Computed values

crystal, space group, case, method, remark, migration barrier within the (001) plane [eV], 3D migration barrier [eV], "transition-state solution energy of Ru, highest saddle, vs. elemental bulk Ru [eV]"
tungsten carbide W2C, P-31m, interstitial ruthenium (Ru_i) diffusion, r2SCAN meta-GGA, not checked against measurements, 0.77, 1.71, 5.81